First-principles data

rev-vdW-DF2 run on step O3* → O2* + O* on TMM-precovered Ru(10-15) (2.2 TMM/nm²), 1.35 nm² cell, tmm: trimethylenemethane (remark: this method missed its lab check on clean surfaces' barriers; the layer rearranges into a lower form than its reference; an adsorbed state may be short-lived; it may split as it lands; the layer has a lower arrangement that the search missed; the layer rearranges into a higher form than its reference, and a lower one may exist; the search may have missed a lower arrangement of the layer; the barrier may be far too high, as the top wasn't joined to the reactant; no saddle, as the path falls straight to the products; further bonds break past the saddle) finished: height of the proposed path's energy maximum above the individually adsorbed products = 3.97 eV
RPBE//rev-vdW-DF2 run on the reaction AlH(CH3)2* → AlH(CH3)* + CH3* on Al-terminated γ-TiAl(110) precovered with 17.5 Al per nm², 1.37 nm² cell (remark: the barrier may be far too high, as the top wasn't joined to the reactant; no saddle, as the path falls straight to the products) finished: height of the proposed path's energy maximum above the individually adsorbed products = 0.47 eV, apparent activation energy along the proposed path, relative to the reactant in the gas phase = -0.33 eV
RPBE//rev-vdW-DF2 run on decomposition of Si3H8* to SiH3SiH2SiH2* + H* over silicon-terminated tetragonal WSi2(112) with preadsorbed tungsten (18.5 atoms/nm²), cell cross-section 1.24 nm^2 (remark: an adsorbate has partly split; an adsorbed state may be short-lived; the layer is metastable; no saddle, as the path falls straight to the products; a reactant or product has no intact minimum; further bonds break past the saddle) finished: height of the proposed path's energy maximum above the individually adsorbed products = 0.13 eV
optB88-vdW//rev-vdW-DF2 run on the reaction Si2H6* → SiH3SiH2* + H* on Rh(111) precovered with 1.3 hfac per nm², 1.57 nm² cell, hfac: hexafluoroacetylacetonate (remark: the same calculation in rev-vdW-DF2 missed its lab check on clean surfaces' barriers; no saddle was found on the path; further bonds break past the saddle) finished: height of the proposed path's energy maximum above the individually adsorbed products = 2.76 eV, apparent activation energy along the proposed path, relative to the reactant in the gas phase = -0.30 eV
rev-vdW-DF2 run on Si2H6* → 2 SiH3* on Si-precovered Mo(321) (5.4 Si/nm²), cell cross-section 1.11 nm^2 (remark: this method missed its lab check on clean surfaces' barriers; an adsorbed state may be short-lived; the barrier may be far too high, as the top wasn't joined to the reactant; no saddle, as the path falls straight to the products; further bonds break past the saddle) finished: height of the proposed path's energy maximum above the individually adsorbed products = 1.79 eV
rev-vdW-DF2 run on splitting of surface-bound SiH3CH3 into adsorbed SiH2CH3 and one hydrogen adatom on the silicon-terminated (10-12) face of NbSi2 precovered with 16.9 niobium atoms per square nanometer, cell cross-section 1.53 nm^2 (remark: this method missed its lab check on clean surfaces' barriers; the surface itself rearranges; the layer rearranges into a lower form than its reference; an adsorbed state may be short-lived; the layer is metastable; no saddle, as the path falls straight to the products) finished: height of the proposed path's energy maximum above the individually adsorbed products = 1.05 eV